First-principles data

diamond cubic silicon (Fd-3m, cubic), defect pair of a Si self-interstitial and substitutional Ge (Si_i–Ge_Si), charge +1, spin 1/2, about Cs symmetry, nucleus: Si with 6 Si at 2.41 to 2.53 Å, part of the defect and with the most spin / PBEsol on HSE06 geometries (remark: this charge is never the stable one) / net unpaired spin inside the atomic Voronoi polyhedron: 0.170 electrons